Calculated properties

| Compound | Space group | System | Method | Onset of the high-absorption region (α ≥ 10/μm) [eV] | Reflectivity R(λ = 589 nm) [%] | Real refractive index (589 nm) | k (589 nm) | Real refractive index (193 nm) | k (193 nm) |
|---|---|---|---|---|---|---|---|---|---|
| Cd2S4TeZn3 | #160 | fixed Mg2Zn3S4Te cell | DFT-HSE06 | 3.507 | 19.03 | 2.547 | 0.036 | 2.740 | 1.844 |